According to HSE06, Al₂Cu₃CoHf₂ (space group P3m1) (+1.6% uniaxial deformation along [112̄0]) has an electronic density of states near the Fermi level (within about 0.2 eV) of 0.406 states/eV per atom, a strain energy of 2.202 meV per atom and a uniaxial stress (tension positive) of 3.014 GPa. According to rMGGAC, Li2MgCdSb2 (space group P-4m2) has a m_h* (harmonic average over directions) of 0.274 m0.